Calculated properties

[transition-state theory on optB88-vdW//r²SCAN+rVV10] SiO2 (amorphous, Si-CH3 surface density 4.1/nm²), Mo(CO)6 adsorbed, supercell area 1.45 nm², p_gas = 10 Pa (remark: not checked against measurements; one patch of a glass that a learned potential made; the slab may have a lower form): log10 θ_mol,eq (fractional, non-reactive) at 250 °C = -6.9